[DFT-r2SCAN] tetragonal ZnAu₃Mg₄ [P4/mmm]: Au 5d orbital occupancy per atom = 9.8, occupied Au 5d band center relative to the Fermi level = -5.13 eV, Zn 3d orbital occupancy per atom = 10, occupied Zn 3d band center relative to the Fermi level = -7.73 eV
[DFT-r2SCAN] orthorhombic RuUH₅ [Immm]: H 1s orbital occupancy per atom = 1.0, occupied H 1s band center relative to the Fermi level = -5.24 eV
[DFT-r2SCAN] tetragonal AlFeMn₂C [P4/mmm]: C 2p orbital occupancy per atom = 3.6, occupied C 2p band center relative to the Fermi level = -5.23 eV
[DFT-r2SCAN] tetragonal InCu₂Pt₆ [P4₂/mnm]: In 5p orbital occupancy per atom = 2.3, occupied In 5p band center relative to the Fermi level = -4.61 eV
[DFT-r2SCAN] cubic Mn₄Sr₃Ge₄ [I-43m]: Mn 3d orbital occupancy per atom = 5.6, occupied Mn 3d band center relative to the Fermi level = -3.06 eV, Ge 4s orbital occupancy per atom = 1.6, occupied Ge 4s band center relative to the Fermi level = -8.45 eV, Ge 4p orbital occupancy per atom = 3.9, occupied Ge 4p band center relative to the Fermi level = -2.14 eV
[r2SCAN+U] monoclinic BaNiS₂O₈ [C2/m]: Ba 5p orbital occupancy per atom = 6.0, DOS-weighted average of E − E_VBM over occupied Ba 5p states = -10.63 eV, Ni 3d orbital occupancy per atom = 8.2, DOS-weighted average of E − E_VBM over occupied Ni 3d states = -2.25 eV, S 3p orbital occupancy per atom = 1.2, DOS-weighted average of E − E_VBM over occupied S 3p states = -6.33 eV
[DFT-r2SCAN] tetragonal Ni₂CeSb₂ [P4/nmm]: Ce 5d orbital occupancy per atom = 2.3, occupied Ce 5d band center relative to the Fermi level = -2.79 eV, Ce 4f orbital occupancy per atom = 1.2, occupied Ce 4f band center relative to the Fermi level = -0.44 eV, Ni 3d orbital occupancy per atom = 9.0, occupied Ni 3d band center relative to the Fermi level = -1.96 eV
[r2SCAN+rVV10] ZrTeSe2 [P21/m]: Zr 4d orbital occupancy per atom = 2.8, Te 5s orbital occupancy per atom = 1.9, occupied Te 5s band center relative to the Fermi level = -10.93 eV, Te 5p orbital occupancy per atom = 4.0, occupied Te 5p band center relative to the Fermi level = -2.75 eV, Se 4p orbital occupancy per atom = 4.5
[DFT-r2SCAN] tetragonal ZnLa₂RaO₅ [I4/mcm]: O 2p orbital occupancy per atom = 5.0, DOS-weighted average of E − E_VBM over occupied O 2p states = -1.62 eV
[DFT-r2SCAN] orthorhombic PtCa₄Ge₃ [Pmm2]: Pt 5d orbital occupancy per atom = 9.3, occupied Pt 5d band center relative to the Fermi level = -3.39 eV, Ge 4s orbital occupancy per atom = 1.6, occupied Ge 4s band center relative to the Fermi level = -8.58 eV, Ge 4p orbital occupancy per atom = 3.6, occupied Ge 4p band center relative to the Fermi level = -2.51 eV
[DFT-r2SCAN] Fe7GaN2 [Fm-3m]: N 2p orbital occupancy per atom = 4.3, occupied N 2p band center relative to the Fermi level = -6.99 eV
[DFT-r2SCAN] orthorhombic Bi₂Ir₂Zr₅ [Cmce]: Zr 4d orbital occupancy per atom = 3.0, occupied Zr 4d band center relative to the Fermi level = -2.26 eV, Ir 5d orbital occupancy per atom = 7.9, occupied Ir 5d band center relative to the Fermi level = -3.23 eV, Bi 6s orbital occupancy per atom = 1.7, occupied Bi 6s band center relative to the Fermi level = -11.27 eV
[r2SCAN+rVV10] YGaI [P-3m1]: Y 4d orbital occupancy per atom = 2.0, Ga 4s orbital occupancy per atom = 1.0, occupied Ga 4s band center relative to the Fermi level = -7.07 eV, Ga 4p orbital occupancy per atom = 2.4, occupied Ga 4p band center relative to the Fermi level = -2.90 eV, I 5p orbital occupancy per atom = 5.2
[DFT-r2SCAN] orthorhombic PrSiP₃ [Pna2₁]: Pr 5d orbital occupancy per atom = 2.0, DOS-weighted average of E − E_VBM over occupied Pr 5d states = -2.70 eV, Si 3p orbital occupancy per atom = 2.4, P 3p orbital occupancy per atom = 3.7, DOS-weighted average of E − E_VBM over occupied P 3p states = -3.00 eV
[r2SCAN+U+rVV10] RbCrCl3 [C2/c]: Rb 4p orbital occupancy per atom = 6.0, DOS-weighted average of E − E_VBM over occupied Rb 4p states = -10.86 eV, Cr 3d orbital occupancy per atom = 4.6, DOS-weighted average of E − E_VBM over occupied Cr 3d states = -2.10 eV, Cl 3p orbital occupancy per atom = 5.6, DOS-weighted average of E − E_VBM over occupied Cl 3p states = -3.81 eV
[DFT-r2SCAN] tetragonal VSbO₄ [I4₁md]: V 3d orbital occupancy per atom = 3.1, DOS-weighted average of E − E_VBM over occupied V 3d states = -2.53 eV, Sb 5s orbital occupancy per atom = 0.7, DOS-weighted average of E − E_VBM over occupied Sb 5s states = -10.46 eV, Sb 5p orbital occupancy per atom = 1.0, DOS-weighted average of E − E_VBM over occupied Sb 5p states = -7.30 eV
[DFT-r2SCAN] cubic SnGa₁₂Y₄ [Im-3m]: Y 4d orbital occupancy per atom = 2.2, occupied Y 4d band center relative to the Fermi level = -2.65 eV, Ga 4s orbital occupancy per atom = 1.1, occupied Ga 4s band center relative to the Fermi level = -6.31 eV, Ga 4p orbital occupancy per atom = 2.1, occupied Ga 4p band center relative to the Fermi level = -3.66 eV
[DFT-r2SCAN] monoclinic Ca₆As₂NS [P2₁/c]: As 4s orbital occupancy per atom = 1.8, occupied As 4s band center relative to the Fermi level = -11.01 eV, As 4p orbital occupancy per atom = 4.9, occupied As 4p band center relative to the Fermi level = -2.85 eV, N 2p orbital occupancy per atom = 4.9, occupied N 2p band center relative to the Fermi level = -2.92 eV
[r2SCAN+rVV10] orthorhombic MnSr₂GeSe₅ [Cmc2₁]: Mn 3d orbital occupancy per atom = 5.3, occupied Mn 3d band center relative to the Fermi level = -2.91 eV, Ge 4s orbital occupancy per atom = 1.3, occupied Ge 4s band center relative to the Fermi level = -10.05 eV, Ge 4p orbital occupancy per atom = 2.3, Se 4p orbital occupancy per atom = 4.9
[DFT-r2SCAN] In2Ta2NbS6 [R32]: In 5s orbital occupancy per atom = 1.7, occupied In 5s band center relative to the Fermi level = -3.79 eV, In 5p orbital occupancy per atom = 1.1, Ta 5d orbital occupancy per atom = 3.9, Nb 4d orbital occupancy per atom = 4.1, S 3p orbital occupancy per atom = 4.5
[DFT-r2SCAN] orthorhombic Al₆Cu₆Pu [Immm]: Al 3p orbital occupancy per atom = 2.3, occupied Al 3p band center relative to the Fermi level = -3.74 eV
[DFT-r2SCAN] orthorhombic Ta₂Sn₂Pb₄O₁₃ [Imm2]: Pb 6s orbital occupancy per atom = 1.8, DOS-weighted average of E − E_VBM over occupied Pb 6s states = -5.57 eV, Pb 6p orbital occupancy per atom = 1.0, DOS-weighted average of E − E_VBM over occupied Pb 6p states = -2.93 eV, Sn 5s orbital occupancy per atom = 0.6, DOS-weighted average of E − E_VBM over occupied Sn 5s states = -6.44 eV
[DFT-r2SCAN] cubic Ca₄K₃F₁₂ [Im-3]: K 3p orbital occupancy per atom = 6.0, occupied K 3p band center relative to the Fermi level = -9.35 eV, F 2p orbital occupancy per atom = 5.7, occupied F 2p band center relative to the Fermi level = -0.70 eV
[r2SCAN+U] RaSr2Mn2Si4O14 [C2]: Mn 3d orbital occupancy per atom = 4.9, DOS-weighted average of E − E_VBM over occupied Mn 3d states = -3.20 eV, Si 3p orbital occupancy per atom = 0.9, DOS-weighted average of E − E_VBM over occupied Si 3p states = -5.39 eV, O 2p orbital occupancy per atom = 5.2, DOS-weighted average of E − E_VBM over occupied O 2p states = -3.48 eV